Computed values

Crystal	Space group	Case	Method	Mean outward shift of the defect site's first shell of neighbours [Å]	Largest shift of a host atom [Å]
Hf<sub>2</sub>Ti<sub>3</sub>N<sub>5</sub>	I4/mmm	neutral point defect Vac<sub>N</sub> (next to 5 Hf and 1 Ti), calculated in a cell of 50 atoms	r2SCAN	0.017	0.058